Simulation summary

orthorhombic B3TaV(001) surface in Cmcm, 4.6 Å film
functional: HSE06
electronic DOS in a window of about ±0.2 eV centered on the Fermi energy: 0.355 states/eV per atom

PdHg in P213, (001) surface, 13.0 Å film
functional: WC
work function: 3.73 eV

rhombohedral CdIn4O8Zn in R3m, neutral cadmium on the zinc site, 56-atom cell, from the pure elements
functional: PBEsol+D3(BJ)
remark: doubtful: it includes the strain energy of another functional's geometry
formation enthalpy: 0.73 eV

tetragonal AgBiSr in P4/nmm
functional: HSE06
computed bandgap: 0.00 eV

monoclinic PdTe8TiZr2 in Pm
functional: HSE06
computed bandgap: 0.00 eV

CaIrO3-type GeMgO3
functional: HSE06+BSE
589 nm refractive index with excitonic contributions included: 1.976
expt.: GeMgO3 (phase not stated): refractive index = 1.755 (at 589 nm, middle principal value)

AlBN2 in P-4m2, neutral B vacancy, 32-atom cell
functional: WC
remark: doubtful: the cell, or its vacuum, may be too small for this result
total spin moment per cell: 0.500 Bohr magnetons
largest local spin magnetic moment μ_spin: 0.228 Bohr magnetons

AuCoO2 in R-3m, (11-20) surface, 10.0 Å film
functional: r²SCAN+rVV10
surface energy per unit area: 1.66 J m-2